Simulation summary

compound  system  functional  remark  result
reaction Co(iPr-amd)2* → Co(CH3CH(CH3)NC(CH2)NCH(CH3)CH3)(iPr-amd)* + H* on Co/Si-terminated CoSi2(110)  iPr-amd: N,N'-diisopropylacetamidinate  harmonic transition-state theory on r2SCAN+rVV10//rev-vdW-DF2  the same calculation in rev-vdW-DF2 missed its lab check on barriers; may be bound too weakly, as this method favours another spin; the barrier may be far too high, as the path may not begin at the reactant's lowest pose  log10 of the forward rate constant in s⁻¹ (200 °C) 11.0; log10 of the forward rate constant in s⁻¹ (300 °C) 11.1; log10 of the forward rate constant in s⁻¹ (400 °C) 11.2; log10 of the backward rate constant in s⁻¹ (300 °C, per site at unit coverages) 7.1; log10 of the reaction probability per collision from the gas (300 °C) 0.0
rock-salt magnesium oxide  Mg-site Sc neighboring Mg-site Sc, charge +1, spin 1/2, about D2h symmetry, nucleus: O with 5 Mg at 2.09 to 2.13 Å and 1 Sc at 2.17 Å, 2.17 Å from the atom with the most spin, mean of 4 alike  HSE06 hybrid DFT  -  isotropic ¹⁷O hyperfine coupling a 0.51 MHz; axial ¹⁷O hyperfine coupling b (A∥ = a + 2b) -1.88 MHz; quadrupole coupling eQVzz/h of ¹⁷O -0.35 MHz; field-gradient asymmetry η 0.22; net spin on the atom (in its Voronoi cell) 0.016 electrons; net p spin on the atom (in its PAW sphere) 0.005 electrons